Calculated properties

Within HSE06 on r2SCAN geometries, an O atom (bonded to 1 In, 1 Ga and 2 Zn; 2.94 Å from the defect) at an O vacancy holding one H (charge +1; as H on metal; the missing O was bonded to 1 Ga and 2 Zn; nearest metals Zn at 1.8 Å, Zn at 2.6 Å, Ga at 3.5 Å, Zn at 3.6 Å and Zn at 3.6 Å) in glassy InGaZnO4 (remark: such values missed their lab check; a learned potential made the glass; includes a lasting rearrangement of the glass) is found to have a quadrupole coupling C_Q of ¹⁷O of -2.17 MHz.